{"formula": "Hf-Ti-Nb compound HfTi3Nb2", "sg": "C2/m", "xc": "r2SCAN", "average Bader charge of Hf [e]": 0.35, "average Bader charge of Ti [e]": 0.59, "average Bader charge of Nb [e]": -1.06}
{"formula": "nickel indium antimonide Ni9InSb2", "sg": "P4/mmm", "xc": "r2SCAN", "average Bader charge of Ni [e]": -0.14, "average Bader charge of In [e]": 0.54, "average Bader charge of Sb [e]": 0.35}
{"formula": "C32H30N4O10", "sg": "P-1", "xc": "r2SCAN+rVV10", "average Bader charge of C [e]": 0.34, "average Bader charge of H [e]": 0.23, "average Bader charge of O [e]": -1.25, "average Bader charge of N [e]": -1.31}
{"formula": "Y-Ag-Al compound Y6AgAl3", "sg": "P21/m", "xc": "r2SCAN", "average Bader charge of Y [e]": 1.23, "average Bader charge of Ag [e]": -2.01, "average Bader charge of Al [e]": -1.80}
{"formula": "Ca3Rh7B2", "sg": "R-3m", "xc": "r2SCAN", "average Bader charge of Ca [e]": 1.36, "average Bader charge of Rh [e]": -0.60, "average Bader charge of B [e]": 0.07}
{"formula": "scandium rhodium germanide ScRh6Ge4", "sg": "P-6m2", "xc": "r2SCAN", "average Bader charge of Sc [e]": 1.70, "average Bader charge of Rh [e]": -0.48, "average Bader charge of Ge [e]": 0.30}
{"formula": "lanthanum indium bromide La5In3Br", "sg": "P63/mcm", "xc": "r2SCAN", "average Bader charge of La [e]": 1.20, "average Bader charge of In [e]": -1.70, "average Bader charge of Br [e]": -0.90}
{"formula": "Nb-V-Ru compound NbV2Ru3", "sg": "P4/mmm", "xc": "r2SCAN", "average Bader charge of Nb [e]": 0.95, "average Bader charge of V [e]": 1.15, "average Bader charge of Ru [e]": -1.08}
{"formula": "Ti-V-Pd compound Ti3V3Pd2", "sg": "R32", "xc": "r2SCAN", "average Bader charge of Ti [e]": 1.04, "average Bader charge of V [e]": 0.31, "average Bader charge of Pd [e]": -2.03}
{"formula": "potassium strontium bismuth chloride KSrBiCl6", "sg": "P-31c", "xc": "r2SCAN+rVV10", "average Bader charge of K [e]": 0.88, "average Bader charge of Sr [e]": 1.63, "average Bader charge of Bi [e]": 1.77, "average Bader charge of Cl [e]": -0.71}
{"formula": "Mg5Rh6Ga", "sg": "Immm", "xc": "r2SCAN", "average Bader charge of Mg [e]": 1.59, "average Bader charge of Rh [e]": -1.40, "average Bader charge of Ga [e]": 0.47}
{"formula": "Cu-Ag compound Cu9Ag", "sg": "Cmmm", "xc": "r2SCAN", "average Bader charge of Cu [e]": 0.02, "average Bader charge of Ag [e]": -0.19}
{"formula": "Sc-Zr-Fe compound Sc2ZrFe9", "sg": "R-3m", "xc": "r2SCAN", "average Bader charge of Sc [e]": 1.44, "average Bader charge of Zr [e]": 1.57, "average Bader charge of Fe [e]": -0.50}
{"formula": "barium palladium copper germanide Ba2Pd4CuGe3", "sg": "P-4m2", "xc": "r2SCAN", "average Bader charge of Ba [e]": 1.27, "average Bader charge of Pd [e]": -0.61, "average Bader charge of Cu [e]": 0.02, "average Bader charge of Ge [e]": -0.04}
{"formula": "titanium tin oxide TiSn7O16", "sg": "Immm", "xc": "r2SCAN", "average Bader charge of Ti [e]": 2.41, "average Bader charge of Sn [e]": 2.62, "average Bader charge of O [e]": -1.30}
{"formula": "MgCo2Ga2", "sg": "P4/mbm", "xc": "r2SCAN", "average Bader charge of Mg [e]": 1.55, "average Bader charge of Co [e]": -0.58, "average Bader charge of Ga [e]": -0.20}
{"formula": "FrPH4", "sg": "Cmcm", "xc": "r2SCAN", "average Bader charge of Fr [e]": 0.83, "average Bader charge of P [e]": 0.33, "average Bader charge of H [e]": -0.29}
{"formula": "Y4C2F", "sg": "Imma", "xc": "r2SCAN", "average Bader charge of C [e]": -2.38, "average Bader charge of F [e]": -0.94}
{"formula": "tin bismuth antimonide SnBiSb2", "sg": "R-3m", "xc": "r2SCAN+rVV10", "average Bader charge of Sn [e]": 0.35, "average Bader charge of Bi [e]": 0.28, "average Bader charge of Sb [e]": -0.31}
{"formula": "SmNaP2S6", "sg": "P21/c", "xc": "r2SCAN", "average Bader charge of Na [e]": 0.89, "average Bader charge of Sm [e]": 2.00, "average Bader charge of P [e]": 1.40, "average Bader charge of S [e]": -0.95}
{"formula": "Eu-Pb-Bi compound EuPb2Bi", "sg": "P4/mmm", "xc": "r2SCAN+rVV10", "average Bader charge of Eu [e]": 1.23, "average Bader charge of Pb [e]": -0.28, "average Bader charge of Bi [e]": -0.67}
{"formula": "C12H20Cl2PdS2", "sg": "P-1", "xc": "r2SCAN+rVV10", "average Bader charge of Pd [e]": 0.52, "average Bader charge of C [e]": -0.02, "average Bader charge of H [e]": 0.04, "average Bader charge of S [e]": 0.04, "average Bader charge of Cl [e]": -0.56}
{"formula": "sodium calcium hafnium selenide Na2CaHfSe4", "sg": "P2/m", "xc": "r2SCAN", "average Bader charge of Na [e]": 0.86, "average Bader charge of Ca [e]": 1.47, "average Bader charge of Hf [e]": 2.15, "average Bader charge of Se [e]": -1.34}
{"formula": "Ca-Ir-Sn compound Ca2Ir3Sn5", "sg": "Cmc21", "xc": "r2SCAN", "average Bader charge of Ca [e]": 1.37, "average Bader charge of Ir [e]": -1.50, "average Bader charge of Sn [e]": 0.35}
{"formula": "Sr3DyRhO6", "sg": "R-3c", "xc": "r2SCAN", "average Bader charge of Sr [e]": 1.58, "average Bader charge of Dy [e]": 2.04, "average Bader charge of Rh [e]": 1.18, "average Bader charge of O [e]": -1.33}
{"formula": "Co-Ni-Ir compound Co3Ni12Ir", "sg": "P4/mmm", "xc": "r2SCAN", "average Bader charge of Co [e]": 0.23, "average Bader charge of Ni [e]": -0.01, "average Bader charge of Ir [e]": -0.55}
{"formula": "Rb-K-Ga compound RbKGa3", "sg": "I4/mmm", "xc": "r2SCAN", "average Bader charge of Rb [e]": 0.67, "average Bader charge of K [e]": 0.75, "average Bader charge of Ga [e]": -0.47}
{"formula": "HfCuSi", "sg": "P4/nmm", "xc": "r2SCAN", "average Bader charge of Hf [e]": 1.42, "average Bader charge of Cu [e]": -0.29, "average Bader charge of Si [e]": -1.13}
{"formula": "CdRaP2O7", "sg": "P-1", "xc": "r2SCAN", "average Bader charge of Ra [e]": 1.74, "average Bader charge of Cd [e]": 1.44, "average Bader charge of P [e]": 3.86, "average Bader charge of O [e]": -1.56}
{"formula": "barium scandium hafnium oxide Ba3Sc2HfO9", "sg": "P-3m1", "xc": "r2SCAN", "average Bader charge of Ba [e]": 1.58, "average Bader charge of Sc [e]": 2.09, "average Bader charge of Hf [e]": 2.66, "average Bader charge of O [e]": -1.29}
{"formula": "Sr-Pd-In compound SrPd2In3", "sg": "C2/m", "xc": "r2SCAN", "average Bader charge of Sr [e]": 1.42, "average Bader charge of Pd [e]": -0.96, "average Bader charge of In [e]": 0.17}
{"formula": "MgPd12Bi3", "sg": "P4/mmm", "xc": "r2SCAN", "average Bader charge of Mg [e]": 1.60, "average Bader charge of Pd [e]": -0.31, "average Bader charge of Bi [e]": 0.70}